Computed values

## Al₄Co₄RuSi in Amm2
DFT-r2SCAN results
remark: doubtful: it includes the strain energy of another functional's geometry
energy relative to the composition-weighted average of RuCo₄Al₅ and RuCo₄Si₅ in their Cmmm forms: -30.34 meV/atom